First-principles data

With r²SCAN, we obtain for MgRhIn in P42/mmc a mean Bader basin volume (Mg) of 7.0 Å³, a mean Bader basin volume (Rh) of 27.2 Å³ and a mean Bader basin volume (In) of 26.5 Å³.